Within SCAN+rVV10, the (100) surface of CrB-type VB [Cmcm] (9.0 Å film) is found to have a work function φ of 4.26 eV.
Within MS1, the (101) surface of Sc4ZrRu5 [P4/mmm] (12.5 Å film) is found to have a work function φ of 3.44 eV.
The (001) surface of monoclinic Pd4PtRh [C2/m] (8.4 Å thick) was studied in HSE06, where its work function φ equals 5.28 eV.
The (001) surface of tetragonal Cu3NiPt2 [I41/amd] (16.5 Å thick) was studied in optPBE-vdW, where its work function φ equals 5.45 eV.
Within HSE06, the (10-10) surface of hexagonal InAuY [P-62m] (6.6 Å thick) is found to have a work function φ of 3.44 eV.
Within r2SCAN+SOC, the (100) surface of NbSn2 [I4/mmm] (9.1 Å film) is found to have a work function φ of 4.39 eV.
The (0001) surface of hexagonal ZrSc3 [P63/mmc] (7.6 Å thick) was studied in r2SCAN, where its work function φ equals 3.80 eV.
The (100) surface of orthorhombic WSi2C3 [Imm2] (6.1 Å thick) was studied in optB88-vdW, where its work function φ equals 4.96 eV.
Within PBEsol, the (110) surface of Ti4RhAg [P4/mmm] (4.2 Å film) is found to have a work function φ of 4.03 eV.
Within r2SCAN, the (110) surface of tetragonal Al4Co5Fe [P4/mmm] (4.0 Å thick) (remark: doubtful) is found to have a work function φ of 4.54 eV.
Within HSE06, the (001) surface of NbNi3 [Pmmn] (13.5 Å film) is found to have a work function φ of 4.26 eV.
Within r2SCAN+SOC, the (100) surface of tetragonal Ir2Nb2Mg [P4/mbm] (15.3 Å thick) is found to have a work function φ of 4.20 eV.
Within PBEsol, the (001) surface of orthorhombic NiBaSi [Cmce] (11.3 Å thick) is found to have a work function φ of 3.94 eV.
The (10-11) surface of rhombohedral Al4Cu [R-3m] (12.1 Å thick) was studied in LDA, where its work function φ equals 4.40 eV.
Within r2SCAN, the (101) surface of tetragonal Ni3Pt2Co2 [I4/mmm] (7.8 Å thick) is found to have a work function φ of 4.64 eV.
Within r2SCAN, the (100) surface of SrAgZn2In [Imm2] (6.5 Å film) is found to have a work function φ of 3.42 eV.
Within optB88-vdW, the (010) surface of Pd5Au [C2/m] (12.4 Å film) is found to have a work function φ of 4.97 eV.
The (11-20) surface of rhombohedral CrAgTe2 [R-3m] (3.9 Å thick) was studied in r2SCAN+SOC, where its work function φ equals 5.24 eV.
The (100) surface of monoclinic Mo2Nb6Ta [C2/m] (9.7 Å thick) was studied in MS1, where its work function φ equals 3.71 eV.
Within r2SCAN+SOC, the (010) surface of orthorhombic MoV3 [Cmcm] (12.6 Å thick) is found to have a work function φ of 4.74 eV.
The (110) surface of tetragonal Ru3MoSi2 [P4/mmm] (8.1 Å thick) was studied in MS1, where its work function φ equals 4.70 eV.
Within PBEsol, the (11-20) surface of rhombohedral BiY2Te [R-3m] (10.9 Å thick) is found to have a work function φ of 3.33 eV.
Within TASK, the (010) surface of orthorhombic VTi2Si3 [Amm2] (3.7 Å thick) is found to have a work function φ of 4.19 eV.
Within r2SCAN, the (110) surface of tetragonal Sn2GaSb [I-42d] (11.2 Å thick) is found to have a work function φ of 4.28 eV.